First-principles data

Sn2Ge4TeSe5 (space group P1)
functional: DFT (LDA)
remark: doubtful: it includes the strain energy of another functional's geometry
energy relative to the composition-weighted average of SnGe2Te3 and SnGe2Se3 in their Cm forms: 5.234 meV/atom